Computed values

VMn2GaO6 in R3, No. 146
functional: MVS
N(E) within ~0.2 eV of EF: 0.334 states/eV per atom
spin polarization around the Fermi energy: 100 %
largest atomic spin magnetic moment: 4.218 μB

Ti2HfVN4 in R3m, No. 160, +3% biaxial strain in the (0001) plane, other dimensions held
functional: mBEEF
calculated band gap: 0.00 eV